Simulation summary

crystal & symmetry & functional & r2SCAN gap without the coupling [eV] & lab value \\
\hline
Ca(HF)(AsF6)2 & P21/c & r²SCAN & 6.44 & - \\
cubic SnMg2 & - & r²SCAN & 0.20 & band gap = 0.36 eV \\
TiFr2Te3O12 & R-3m & r²SCAN & 2.27 & - \\
TlSiF5 & Imm2 & r²SCAN & 5.80 & - \\
Mg2CaAsN & P4/mmm & r²SCAN & 0.46 & - \\
MgAg6F8 & R-3 & r²SCAN & 1.05 & - \\
Pb2GeI6 & R-3m & r²SCAN & 2.05 & - \\
Bi2Ca2Ba & P-3m1 & r²SCAN & 1.44 & - \\